Computed values

| formula | space group | case | method | remark | result |
|---|---|---|---|---|---|
| Sr6CdSnB6O18 | R-3 | hole transport | r2SCAN + spin-orbit coupling | The holes are so heavy that they may hop rather than move in bands, which the calculation assumes | Seebeck coefficient at 600 K and a carrier concentration of 1e+18 cm⁻³ 823 μV K⁻¹; Seebeck coefficient at 600 K and a carrier concentration of 1e+19 cm⁻³ 625 μV K⁻¹; Seebeck coefficient at 600 K and a carrier concentration of 1e+20 cm⁻³ 426 μV K⁻¹; Seebeck coefficient at 600 K and a carrier concentration of 1e+21 cm⁻³ 226 μV K⁻¹ |
| NaLi3N4H8 | I-4 | electron transport | r2SCAN + spin-orbit coupling | - | Seebeck coefficient at 600 K and a carrier concentration of 1e+18 cm⁻³ -508 μV K⁻¹; Seebeck coefficient at 600 K and a carrier concentration of 1e+19 cm⁻³ -312 μV K⁻¹; Seebeck coefficient at 600 K and a carrier concentration of 1e+20 cm⁻³ -135 μV K⁻¹ |
| InP3 (indium triphosphide) | R-3m | electron transport | HSE06 + spin-orbit coupling | - | Seebeck coefficient at 600 K and a carrier concentration of 1e+18 cm⁻³ 14 μV K⁻¹; Seebeck coefficient at 600 K and a carrier concentration of 1e+19 cm⁻³ 14 μV K⁻¹; Seebeck coefficient at 600 K and a carrier concentration of 1e+20 cm⁻³ 8 μV K⁻¹; Seebeck coefficient at 600 K and a carrier concentration of 1e+21 cm⁻³ -19 μV K⁻¹ |
| CdHgS2 | R3m | hole transport | HSE06 + spin-orbit coupling | - | Seebeck coefficient at 600 K and a carrier concentration of 1e+18 cm⁻³ 661 μV K⁻¹; Seebeck coefficient at 600 K and a carrier concentration of 1e+19 cm⁻³ 463 μV K⁻¹; Seebeck coefficient at 600 K and a carrier concentration of 1e+20 cm⁻³ 270 μV K⁻¹; Seebeck coefficient at 600 K and a carrier concentration of 1e+21 cm⁻³ 106 μV K⁻¹ |
| GaAl7O12 | R-3 | holes | r2SCAN + spin-orbit coupling | - | Seebeck coefficient at 600 K and a carrier concentration of 1e+18 cm⁻³ 807 μV K⁻¹; Seebeck coefficient at 600 K and a carrier concentration of 1e+19 cm⁻³ 608 μV K⁻¹; Seebeck coefficient at 600 K and a carrier concentration of 1e+20 cm⁻³ 410 μV K⁻¹; Seebeck coefficient at 600 K and a carrier concentration of 1e+21 cm⁻³ 213 μV K⁻¹ |
| Sc4C3 | I-43d | electron transport | r2SCAN + spin-orbit coupling | The undoped crystal's own electrons and holes change the coefficient by 10 μV/K or more up to 10¹⁸ per cm³ at 600 K and up to 10¹⁹ at 900 K, and the second set's often at heavier doping and lower temperature too. Those values, of which some even have their sign reversed, hang on the gap, and on giving electrons and holes the same relaxation time. r2SCAN usually makes a gap too narrow. HSE06 gives these bands a gap of 1.01 eV | Seebeck coefficient at 600 K and a carrier concentration of 1e+18 cm⁻³ -478 μV K⁻¹; Seebeck coefficient at 600 K and a carrier concentration of 1e+19 cm⁻³ -430 μV K⁻¹; Seebeck coefficient at 600 K and a carrier concentration of 1e+20 cm⁻³ -249 μV K⁻¹; Seebeck coefficient at 600 K and a carrier concentration of 1e+21 cm⁻³ -131 μV K⁻¹ |
| Sr2YNbO6 | P21/c | holes | HSE06 + spin-orbit coupling | The holes are so heavy that they may hop rather than move in bands, which the calculation assumes | Seebeck coefficient at 600 K and a carrier concentration of 1e+18 cm⁻³ 864 μV K⁻¹; Seebeck coefficient at 600 K and a carrier concentration of 1e+19 cm⁻³ 666 μV K⁻¹; Seebeck coefficient at 600 K and a carrier concentration of 1e+20 cm⁻³ 468 μV K⁻¹; Seebeck coefficient at 600 K and a carrier concentration of 1e+21 cm⁻³ 270 μV K⁻¹ |
| Zn2TeSe | P3m1 | electron transport | r2SCAN + spin-orbit coupling | - | Seebeck coefficient at 600 K and a carrier concentration of 1e+18 cm⁻³ -334 μV K⁻¹; Seebeck coefficient at 600 K and a carrier concentration of 1e+19 cm⁻³ -155 μV K⁻¹; Seebeck coefficient at 600 K and a carrier concentration of 1e+20 cm⁻³ -50 μV K⁻¹ |